Task: estimate the r2SCAN meta-GGA result for $\mathrm{Ga_{Si}}$ (site 5 of 5) in Si$_5$C$_3$Ge$_2$ (#8) (with 10% gallium).
Answer: lattice constant a 11.69 Å, unit-cell edge length b 3.202 Å, c-axis length 8.504 Å and relative variation of the volume per atom -0.527 %

Q: What does DFT (PBE) give for Bi substituting for Pb (site 2 of 2) in Pb2ZrTiO6 (P4mm) (1 in 8)?
A: The lattice constant a is 4.018 Å, the c-axis length is 8.833 Å, the mean dopant-site bond length (CN = 4) is 2.297 Å and the relative variation of the volume per atom is -0.311 %.